gaseous IrF2(NH2), name: amidodifluoroiridium | B2GP-PLYP-D3(BJ)//ωB97X-D3(BJ) | singlet–triplet electronic energy gap (E_T − E_S): 0.26 eV
Hf0.5Zr0.5O2, tetragonal, S.G. P42/nmc, 18.8% of cation sites occupied by Ge, stress-free, Hf13Zr13Ge6O64 SQS supercell, one configuration | r²SCAN+rVV10 (remark: this method missed its lab check; the tetragonal cell is distorted, and is tetragonal only on average) | average clamped static dielectric constant: 28.4 | minimum principal static dielectric constant (clamped, constant strain): 17.2 | middle principal static relative permittivity at fixed strain: 30.1 | greatest principal value of the static relative permittivity tensor at zero strain change: 38.1
(111)-oriented polar orthorhombic Hf0.5Zr0.5O2 (space group Pca2_1) between short-circuited (0001)-oriented ruthenium electrodes, 6 cation planes thick, ordered alloy, hcp Ru strained to fit the film, abrupt single-domain model, polarization counted from cubic fluorite, with 1/2 N added for each outermost cation at its top interface, at the top electrode | RPBE on r²SCAN+rVV10 geometries (remark: the same calculation in r2SCAN+rVV10 missed its lab check; includes any change in the interface's bonding) | switching-induced shift of the electron injection barrier (P away from minus toward the electrode): -0.05 eV
gas-phase ion-pair formation e⁻ + HfCl3(OSiMe3) → HfCl2(OSiMe3)⁺ (rearranged) + Cl⁻ + e⁻ | B2GP-PLYP-D3(BJ)//ωB97X-D3(BJ) (remark: not checked against measurements) | thermochemical reaction threshold ΔE(0 K): 8.28 eV
wz-GaN with a cation-site In concentration of 33.3%, biaxially strained (+2%) (0001) film, single Ga32In16N48 SQS, coherent polarization reversal through the layered hexagonal phase | HSE06 on r²SCAN+rVV10 geometries | calculated E_g (at the transition state): 2.2 eV
T-phase (P42/nmc) HfO2 (101) film with 6 layers of metal ions and vacuum on both sides, hkl for a 3.6 × 3.6 × 5.2 Å cell, adsorbate-free, 2 Hf → Sm substitution + 1 O vacancy per 45 Å² cell, Sm in cation layer 2 (surface = 1) | PBEsol on r²SCAN+rVV10 geometries (remark: not checked against measurements; the doped film is only metastable) | solution energy (taking up bixbyite Sm2O3 and giving off monoclinic HfO2): -0.677 eV per Sm | doping-induced change in the vacuum level difference (dopant-side surface minus opposite surface): -1.20 eV
MnO2Cl⁻(g) → MnOCl⁻(g) + O(g) | ωB97M-V//ωB97X-D3(BJ) (remark: not checked against measurements; unsure, as CCSD(T) disagrees; the double hybrid and the other functionals disagree; a ground state's spin is unsure) | energy of dissociation at 0 K: 4.13 eV
GaN, complex of iron incorporated on the gallium sublattice and a nitrogen monovacancy, charge +1, spin 5/2, about Cs symmetry, nucleus: Ga with 4 N at 1.94 to 1.96 Å, 3.19 Å from the atom with the most spin, mean of 2 alike | PBEsol on HSE06 geometries | ⁶⁹Ga nuclear quadrupole coupling eQV_zz/h: 6.89 MHz | spin density integrated over the atom's Voronoi cell: 0.015 electrons